Computed values

Within HSE03, Cu2HgIr in P4/mmm, #123 (lattice parameters set to Cu2IrZn values) is found to have an electronic DOS in a window of about ±0.2 eV centered on the Fermi energy of 0.383 states/eV per atom and a mean Fermi speed of 6.084 10⁵ m/s.
B2C2Y in P4/mbm, #127 was studied in r2SCAN, where its electronic DOS in a window of about ±0.2 eV centered on the Fermi energy equals 0.173 states/eV per atom.
HgPdTi4 in P4/mmm, #123 (lattice parameters set to Zr4PdHg values) was studied in r2SCAN, where its electronic DOS in a window of about ±0.2 eV centered on the Fermi energy equals 0.971 states/eV per atom.
Within LDA, Al2As3B2Sb in Cm, #8 is found to have an electronic DOS in a window of about ±0.2 eV centered on the Fermi energy of 0.083 states/eV per atom.
Co3Si in P63/mmc (+3% biaxial strain in the (10-10) plane, other dimensions held) was studied in PBEsol, where its electronic DOS in a window of about ±0.2 eV centered on the Fermi energy equals 1.260 states/eV per atom, its E_strained − E_unstrained equals 34.17 meV per atom and its average in-plane stress (tensile positive) equals 16.63 GPa.
Cu7Ru in Fm-3m, #225 was studied in HSE06, where its electronic DOS in a window of about ±0.2 eV centered on the Fermi energy equals 0.352 states/eV per atom.
Heusler Co2GaMn in Fm-3m, #225 was studied in PBEsol, where its electronic DOS in a window of about ±0.2 eV centered on the Fermi energy equals 0.562 states/eV per atom, its mean Fermi speed equals 1.997 10⁵ m/s, its DOS spin polarization near E_F equals 75.18 % and its highest spin moment of any atom equals 2.641 Bohr magnetons. Experiment gives Co2GaMn (Fm-3m) an ordered moment of 3 μB (L21, for Mn).
Within OFR2, AlPtSi in F-43m, #216 is found to have an electronic DOS in a window of about ±0.2 eV centered on the Fermi energy of 0.323 states/eV per atom and a mean Fermi speed of 9.336 10⁵ m/s.
Within HISS, HfNb5 in Cmmm, #65 (7.5 GPa) is found to have an electronic DOS in a window of about ±0.2 eV centered on the Fermi energy of 0.937 states/eV per atom.
Al5Ga in P-3m1, #164 was studied in r2SCAN, where its electronic DOS in a window of about ±0.2 eV centered on the Fermi energy equals 0.365 states/eV per atom, its ħω_p (directional average) equals 11.35 eV, its unscreened plasma energy in the basal plane equals 11.25 eV, its c-axis Drude plasma frequency equals 11.55 eV, its direction-averaged resistivity scaling figure of merit (ρ_0λ) equals 5.789 10⁻¹⁶ Ω m² and its in-plane ρ_0 × λ (⊥ c) equals 5.856 10⁻¹⁶ Ω m².
C4Ta3Zr in Cmmm, #65 was studied in BLYP, where its electronic DOS in a window of about ±0.2 eV centered on the Fermi energy equals 0.320 states/eV per atom.
Within vdW-DF2, CrGa2O4 in P-3m1, #164 is found to have an electronic DOS in a window of about ±0.2 eV centered on the Fermi energy of 0.335 states/eV per atom, a DOS spin polarization near E_F of 75.17 % and a highest spin moment of any atom of 3.195 Bohr magnetons.
Ti3Mn2Fe in P4/mmm (-1.5% biaxial strain in the (001) plane) was studied in LDA, where its electronic DOS in a window of about ±0.2 eV centered on the Fermi energy equals 0.877 states/eV per atom and its highest spin moment of any atom equals 0.000 Bohr magnetons.
Ga2NSb in Pmc2_1, #26 ([100] axis strained uniaxially by +2.4%) was studied in LDA+SOC, where its electronic DOS in a window of about ±0.2 eV centered on the Fermi energy equals 0.167 states/eV per atom.
B1 CTi was studied in HISS, where its electronic DOS in a window of about ±0.2 eV centered on the Fermi energy equals 0.081 states/eV per atom.
Within mTASK, N3RuZr2 in P-3m1, #164 is found to have an electronic DOS in a window of about ±0.2 eV centered on the Fermi energy of 0.328 states/eV per atom.